DFT results

- WPt12 (Im-3, no. 204), (001) facet, 3.7 Å thick layer: GGA-PBEsol surface energy 2.28 J/m²
- Ta3Al (Cmcm, no. 63), (001) facet, 7.0 Å thick layer: r²SCAN surface energy 2.52 J/m²
- SrScP (P4/nmm, no. 129), (100) facet, 4.2 Å thick layer: MS1 (remark: doubtful: it includes the strain energy of another functional's geometry) surface energy 0.72 J/m²
- ZrPtIn (F-43m, no. 216), (110) facet, 9.0 Å thick layer: PET-OMat-S (machine-learned potential) surface energy 1.26 J/m²
- Rb4Au2O (C2/m, no. 12), (010) facet, 6.5 Å thick layer: GGA-PBEsol surface energy 0.17 J/m²
- SrCu3 (R-3m, no. 166), (11-20) facet, 8.3 Å thick layer: MACE-MPA-0 (machine-learned potential) surface energy 0.83 J/m²
- HfZr4Zn5 (P4/mmm, no. 123), (110) facet, 7.0 Å thick layer: MACE-MPA-0 (machine-learned potential) surface energy 1.67 J/m²
- V5W4Ru (P4/mmm, no. 123), (101) facet, 8.9 Å thick layer: SevenNet-0 (machine-learned potential) surface energy 3.83 J/m²
- CaY4Rh5 (P4/mmm, no. 123), (110) facet, 4.8 Å thick layer: GGA-PBEsol surface energy 1.25 J/m²
- Mg3Y4Ru2 (P2/m, no. 10), (110) facet, 13.6 Å thick layer: r²SCAN surface energy 1.24 J/m²
- Ga5As4Sb (I-4), (100) surface, 4.5 Å film: PET-OMat-S+D3(BJ) (machine-learned potential) surface energy 1.05 J/m²
- V6Mo (R-3, no. 148), (11-20) facet, 11.1 Å thick layer: SCAN+rVV10 (remark: doubtful: it includes the strain energy of another functional's geometry) surface energy 3.30 J/m²